First-principles data

r2SCAN predicts that Br_Ag^{0} (4-fold site) in CsAgBr2Cl (space group I4/mmm, #139) (30-atom supercell, referenced to the pure elements) has a formation enthalpy of 1.7 eV.
MACE-MPA-0 (machine-learned potential) gives V_Fe^{0} in FeCoPtNi5 (space group P4/mmm, #123) (32-atom supercell, referenced to the pure elements) a formation enthalpy of 1.9 eV.